Simulation summary

According to harmonic transition-state theory on optB88-vdW//rev-vdW-DF2, the reaction CH3CH2OH* → CH3CHOH* + H* on Ir(111) precovered with 1.9 (Cp) per nm² (1.61 nm² cell) (remark: the same calculation in rev-vdW-DF2 missed its lab check on clean surfaces' barriers; the layer has a lower arrangement that the search missed) has a log10(k1/s⁻¹), forward step, T = 200 °C of 5.8, a log10(k1/s⁻¹), forward step, T = 300 °C of 7.0, a log10(k1/s⁻¹), forward step, T = 400 °C of 7.9 and a base-10 logarithm of the per-site reverse rate constant in s⁻¹ at 300 °C and unit coverages of 5.5.

According to harmonic transition-state theory on optB88-vdW//rev-vdW-DF2, the surface reaction SiH2Cl2_ad → SiH2Cl_ad + Cl_ad on Si-terminated Mo3Si(110) in the presence of 17.7 coadsorbed Mo per nm² (lateral cell area: 1.35 nm²) (remark: the same calculation in rev-vdW-DF2 missed its lab check on clean surfaces' barriers; an adsorbed state may be short-lived; it may split as it lands; may be too fast, as any rise to the separated fragments isn't counted; a reactant or product has no intact minimum; further bonds break past the saddle) has a log10(k1/s⁻¹), forward step, T = 200 °C of 12.3, a log10(k1/s⁻¹), forward step, T = 300 °C of 12.4 and a log10(k1/s⁻¹), forward step, T = 400 °C of 12.4.

At the harmonic transition-state theory on r2SCAN+rVV10//rev-vdW-DF2 level, CHCHNCH* → CHCHN* + CH* on Al-terminated NiAl(100) (remark: the same calculation in rev-vdW-DF2 missed its lab check on barriers) shows a log10(k1/s⁻¹), forward step, T = 200 °C of 6.4, a log10(k1/s⁻¹), forward step, T = 300 °C of 7.6, a log10(k1/s⁻¹), forward step, T = 400 °C of 8.4 and a base-10 logarithm of the per-site reverse rate constant in s⁻¹ at 300 °C and unit coverages of -3.9.

According to harmonic transition-state theory on r2SCAN+rVV10//rev-vdW-DF2, *RuCl2(CO)3 decomposition to *RuCl2(CO)2 + *CO over the Al-terminated (100) facet of RuAl already covered by 13.0 H adatoms per nm² (lateral cell area: 1.07 nm²) (remark: the same calculation in rev-vdW-DF2 missed its lab check on clean surfaces' barriers; the layer rearranges into a higher form than its reference, and a lower one may exist; it may split as it lands; the barrier may be too high, as the path starts above the reactants' lowest state; may be too fast, as any rise to the separated fragments isn't counted) has a log10(k1/s⁻¹), forward step, T = 200 °C of 5.3, a log10(k1/s⁻¹), forward step, T = 300 °C of 6.8 and a log10(k1/s⁻¹), forward step, T = 400 °C of 7.8.

According to harmonic transition-state theory on rev-vdW-DF2, the reaction Ti(N(CH3)2)2Cl2* → Ti(CH3NCH2)(N(CH3)2)Cl2* + H* on Si-terminated C49-TiSi2(021) (axes a < c < b) (remark: this method missed its lab check on barriers; the barrier may be too low, as DFT didn't follow the whole path) has a log10(k1/s⁻¹), forward step, T = 200 °C of 5.9, a log10(k1/s⁻¹), forward step, T = 300 °C of 7.1, a log10(k1/s⁻¹), forward step, T = 400 °C of 7.9, a base-10 logarithm of the per-site reverse rate constant in s⁻¹ at 300 °C and unit coverages of 4.2 and a log10 of the reaction probability per incident gas molecule at 300 °C of -0.2.

At the harmonic transition-state theory on r2SCAN+rVV10//rev-vdW-DF2 level, the *Si(CH3)2(OC(CH3)(CHC(CH3)(O))) → *acac + *Si(CH3)2 step on copper (111) (acac: acetylacetonate) (remark: the same calculation in rev-vdW-DF2 missed its lab check on barriers; no saddle was found on the path) shows a log10(k1/s⁻¹), forward step, T = 200 °C of 7.3, a log10(k1/s⁻¹), forward step, T = 300 °C of 8.6, a log10(k1/s⁻¹), forward step, T = 400 °C of 9.5 and a base-10 logarithm of the per-site reverse rate constant in s⁻¹ at 300 °C and unit coverages of 12.3.

At the harmonic transition-state theory on optB88-vdW//rev-vdW-DF2 level, the reaction Co(iPr-amd)2* → Co(iPr-amd)* + iPr-amd* on Si-terminated CoSi2(111) precovered with 6.1 Co per nm² (1.49 nm² cell, iPr-amd: N,N'-diisopropylacetamidinate) (remark: the same calculation in rev-vdW-DF2 missed its lab check on clean surfaces' barriers; the program warned about an electronic state; DFT didn't follow the whole path; may be too fast, as any rise to the separated fragments isn't counted) shows a log10(k1/s⁻¹), forward step, T = 200 °C of 8.5, a log10(k1/s⁻¹), forward step, T = 300 °C of 9.4 and a log10(k1/s⁻¹), forward step, T = 400 °C of 10.1.

At the harmonic transition-state theory on optB88-vdW//rev-vdW-DF2 level, the reaction Cu(hfac)(cod)* → Cu(cod)* + hfac* on Al/Cu-terminated θ-CuAl2(101) (cod: 1,5-cyclooctadiene, hfac: hexafluoroacetylacetonate) (remark: the same calculation in rev-vdW-DF2 missed its lab check on barriers; it probably has a faster way to split) shows a log10(k1/s⁻¹), forward step, T = 200 °C of 10.3, a log10(k1/s⁻¹), forward step, T = 300 °C of 10.8, a log10(k1/s⁻¹), forward step, T = 400 °C of 11.2 and a log10 of the reaction probability per incident gas molecule at 300 °C of 0.0.

According to harmonic transition-state theory on optB88-vdW//rev-vdW-DF2, the reaction Rh(hfac)(CO)2* → Rh(CO)2* + hfac* on Rh(211) precovered with 5.6 CO per nm² (1.78 nm² cell, hfac: hexafluoroacetylacetonate) (remark: the same calculation in rev-vdW-DF2 missed its lab check on clean surfaces' barriers; the barrier may be too high, as the path starts above the reactants' lowest state; DFT didn't follow the whole path; may be too fast, as any rise to the separated fragments isn't counted) has a log10(k1/s⁻¹), forward step, T = 200 °C of -0.8, a log10(k1/s⁻¹), forward step, T = 300 °C of 1.7, a log10(k1/s⁻¹), forward step, T = 400 °C of 3.4 and a log10(reaction probability per collision from the gas) at 300 °C, site blocking by the layer ignored of 0.0.

At the harmonic transition-state theory on r2SCAN+rVV10//rev-vdW-DF2 level, the reaction Co(EtCp)2* + O* → Co(EtCp)* + cyclo[C(CH2CH3)(O)CHCHCHCH]* on Co(0001) (remark: the same calculation in rev-vdW-DF2 missed its lab check on barriers; its magnetic state may differ from rev-vdW-DF2's; the program warned about an electronic state; the path may rise further; only an estimate, as no saddle converged) shows a log10 of the site-normalized forward rate constant in s⁻¹ at unit coverages, 200 °C of -4.5, a log10 of the site-normalized forward rate constant in s⁻¹ at unit coverages, 300 °C of -1.6, a log10 of the site-normalized forward rate constant in s⁻¹ at unit coverages, 400 °C of 0.5 and a base-10 logarithm of the per-site reverse rate constant in s⁻¹ at 300 °C and unit coverages of -8.5.

According to harmonic transition-state theory on RPBE//rev-vdW-DF2, the reaction Ru(cymene)(tmm)* + O* → Ru(cymene)* + CH2C(CH2)CH2O* on Ru(0001) precovered with 5.0 O per nm² (1.59 nm² cell, cymene: p-cymene, tmm: trimethylenemethane) (remark: a lower minimum lies just before the saddle; DFT didn't follow the whole path; may be too fast, as any rise to the separated fragments isn't counted) has a log10 of the site-normalized forward rate constant in s⁻¹ at unit coverages, 200 °C of 12.2, a log10 of the site-normalized forward rate constant in s⁻¹ at unit coverages, 300 °C of 12.4 and a log10 of the site-normalized forward rate constant in s⁻¹ at unit coverages, 400 °C of 12.5.

At the harmonic transition-state theory on optB88-vdW//rev-vdW-DF2 level, the elementary step Al(C2H5)2I* → Al(C2H5)I* + C2H5* over Al/Cu-terminated η2-CuAl(001) with lattice axes ordered b < c < a (remark: the same calculation in rev-vdW-DF2 missed its lab check on barriers) shows a log10(k1/s⁻¹), forward step, T = 200 °C of 11.5, a log10(k1/s⁻¹), forward step, T = 300 °C of 11.7, a log10(k1/s⁻¹), forward step, T = 400 °C of 11.8, a base-10 logarithm of the per-site reverse rate constant in s⁻¹ at 300 °C and unit coverages of 9.1 and a log10 of the reaction probability per incident gas molecule at 300 °C of 0.0.

According to harmonic transition-state theory on r2SCAN+rVV10//rev-vdW-DF2, the reaction MoF6* + SiCl3* → MoF5* + SiCl3F* on Mo/Si-terminated tetragonal MoSi2(110) (remark: the same calculation in rev-vdW-DF2 missed its lab check on barriers; DFT didn't follow the whole path) has a log10 of the site-normalized forward rate constant in s⁻¹ at unit coverages, 200 °C of 6.1, a log10 of the site-normalized forward rate constant in s⁻¹ at unit coverages, 300 °C of 7.3, a log10 of the site-normalized forward rate constant in s⁻¹ at unit coverages, 400 °C of 8.1 and a base-10 logarithm of the per-site reverse rate constant in s⁻¹ at 300 °C and unit coverages of -9.0.

According to harmonic transition-state theory on RPBE//rev-vdW-DF2, the reaction CHCHCHCHCCH* + O* → CHCCHCHCCH* + OH* on W(110) has a log10 of the site-normalized forward rate constant in s⁻¹ at unit coverages, 200 °C of -3.9, a log10 of the site-normalized forward rate constant in s⁻¹ at unit coverages, 300 °C of -0.8, a log10 of the site-normalized forward rate constant in s⁻¹ at unit coverages, 400 °C of 1.3 and a base-10 logarithm of the per-site reverse rate constant in s⁻¹ at 300 °C and unit coverages of -0.4.

At the harmonic transition-state theory on optB88-vdW//rev-vdW-DF2 level, the reaction Ta((CH3)3CN)(N(CH3)2)3(NH)* → Ta((CH3)3CN)(N(CH3)2)2(NH)* + N(CH3)2* on N-terminated ε-TaN(10-11) (remark: the same calculation in rev-vdW-DF2 missed its lab check on barriers) shows a log10(k1/s⁻¹), forward step, T = 200 °C of 5.0, a log10(k1/s⁻¹), forward step, T = 300 °C of 6.4, a log10(k1/s⁻¹), forward step, T = 400 °C of 7.3 and a base-10 logarithm of the per-site reverse rate constant in s⁻¹ at 300 °C and unit coverages of -7.9.

According to harmonic transition-state theory on optB88-vdW//rev-vdW-DF2, decomposition of SiH2I2* to SiH2I* + I* on Ru/Si-terminated RuSi(110) in the CsCl structure type, preloaded with 7.2 Cl/nm² (lateral cell area: 0.97 nm²) (remark: the same calculation in rev-vdW-DF2 missed its lab check on clean surfaces' barriers; the layer rearranges into a higher form than its reference, and a lower one may exist; an adsorbed state may be short-lived; the surface itself rearranges; only an estimate, as no saddle converged) has a log10(k1/s⁻¹), forward step, T = 200 °C of 8.5, a log10(k1/s⁻¹), forward step, T = 300 °C of 9.1 and a log10(k1/s⁻¹), forward step, T = 400 °C of 9.6.

According to harmonic transition-state theory on r2SCAN+rVV10//rev-vdW-DF2, the reaction Mo((CH3)3CN)2(NH)* → Mo((CH3)3CNH)((CH3)3CN)N* on Mo/N-terminated β-Mo2N(001) (remark: the same calculation in rev-vdW-DF2 missed its lab check on barriers) has a log10(k1/s⁻¹), forward step, T = 200 °C of -4.3, a log10(k1/s⁻¹), forward step, T = 300 °C of -1.2, a log10(k1/s⁻¹), forward step, T = 400 °C of 0.9 and a lg(k_rev/s⁻¹) at 300 °C of 0.7.

At the harmonic transition-state theory on optB88-vdW//rev-vdW-DF2 level, the reaction H2* → 2 H* on Al/Sc-terminated Al3Sc(111) precovered with 6.0 I per nm² (lateral cell area: 1.16 nm²) (remark: the same calculation in rev-vdW-DF2 missed its lab check on clean surfaces' barriers) shows a log10(k1/s⁻¹), forward step, T = 200 °C of 4.7, a log10(k1/s⁻¹), forward step, T = 300 °C of 5.5, a log10(k1/s⁻¹), forward step, T = 400 °C of 6.1, a base-10 logarithm of the per-site reverse rate constant in s⁻¹ at 300 °C and unit coverages of 4.3 and a log10(reaction probability per collision from the gas) at 300 °C, site blocking by the layer ignored of -5.9.

At the harmonic transition-state theory on RPBE//rev-vdW-DF2 level, Mo(acac)3(ads) → Mo(CH3C(O)CC(CH3)O)(acac)2(ads) + H(ads) on acac-precovered Mo(110) (1.1 acac/nm²) (1.75 nm² cell, acac: acetylacetonate) (remark: the layer rearranges into a higher form than its reference, and a lower one may exist; the search may have missed a lower arrangement of the layer; may be too fast, as any rise to the separated fragments isn't counted) shows a log10(k1/s⁻¹), forward step, T = 200 °C of 11.0, a log10(k1/s⁻¹), forward step, T = 300 °C of 11.4, a log10(k1/s⁻¹), forward step, T = 400 °C of 11.8 and a log10(reaction probability per collision from the gas) at 300 °C, site blocking by the layer ignored of -7.9.

At the harmonic transition-state theory on optB88-vdW//rev-vdW-DF2 level, SiH3CH3* decomposition to SiH2CH3* + H* over Co/Si-terminated CoSi(100) with 13.7 atoms/nm² of predeposited silicon (lateral cell area: 1.17 nm²) (remark: the same calculation in rev-vdW-DF2 missed its lab check on clean surfaces' barriers) shows a log10(k1/s⁻¹), forward step, T = 200 °C of 4.5, a log10(k1/s⁻¹), forward step, T = 300 °C of 5.7, a log10(k1/s⁻¹), forward step, T = 400 °C of 6.6, a base-10 logarithm of the per-site reverse rate constant in s⁻¹ at 300 °C and unit coverages of -2.0 and a log10 of the reaction probability per incident gas molecule at 300 °C of -5.5.

At the harmonic transition-state theory on r2SCAN+rVV10//rev-vdW-DF2 level, splitting of Hf(HF)(NH)F2* into Hf(NH)F2* + HF* on the mixed hafnium/nitrogen-terminated HfN(100) surface (remark: the same calculation in rev-vdW-DF2 missed its lab check on barriers; freeing the products takes more than this barrier; no saddle, as the path falls straight to the products; a reactant or product has no intact minimum) shows a log10(k1/s⁻¹), forward step, T = 200 °C of 12.0, a log10(k1/s⁻¹), forward step, T = 300 °C of 12.2 and a log10(k1/s⁻¹), forward step, T = 400 °C of 12.3.

According to harmonic transition-state theory on r2SCAN+rVV10//rev-vdW-DF2, the reaction SiCH3* + H* → CH4* + Si* on Si/Ti-terminated Ti5Si3(0001) (remark: the same calculation in rev-vdW-DF2 missed its lab check on barriers; run without spin, with rev-vdW-DF2's change with spin added; the program warned about an electronic state; a stray imaginary mode, so a lower structure may lie near; a lower path, on which other bonds change too, may exist; a much lower path may exist) has a log10 of the site-normalized forward rate constant in s⁻¹ at unit coverages, 200 °C of -28.9, a log10 of the site-normalized forward rate constant in s⁻¹ at unit coverages, 300 °C of -21.3, a log10 of the site-normalized forward rate constant in s⁻¹ at unit coverages, 400 °C of -16.0 and a base-10 logarithm of the per-site reverse rate constant in s⁻¹ at 300 °C and unit coverages of -10.2.

At the harmonic transition-state theory on optB88-vdW//rev-vdW-DF2 level, the reaction Ni(tmeda)Cl2* → Ni(tmeda)Cl* + Cl* on Ni/Si-terminated NiSi(111) precovered with 2.6 Si per nm² (1.54 nm² cell, tmeda: tetramethylethylenediamine) (remark: the same calculation in rev-vdW-DF2 missed its lab check on clean surfaces' barriers; an adsorbed state may be short-lived; the surface itself rearranges; may be too fast, as any rise to the separated fragments isn't counted; further bonds break past the saddle) shows a log10(k1/s⁻¹), forward step, T = 200 °C of 10.4, a log10(k1/s⁻¹), forward step, T = 300 °C of 10.8 and a log10(k1/s⁻¹), forward step, T = 400 °C of 11.0.

At the harmonic transition-state theory on optB88-vdW//rev-vdW-DF2 level, HCOOH(a) → CHOH(a) + O(a) on the Pt(111) facet (remark: the same calculation in rev-vdW-DF2 missed its lab check on barriers) shows a log10(k1/s⁻¹), forward step, T = 200 °C of -4.1, a log10(k1/s⁻¹), forward step, T = 300 °C of -1.4, a log10(k1/s⁻¹), forward step, T = 400 °C of 0.6, a base-10 logarithm of the per-site reverse rate constant in s⁻¹ at 300 °C and unit coverages of 6.6 and a log10 of the reaction probability per incident gas molecule at 300 °C of -12.4.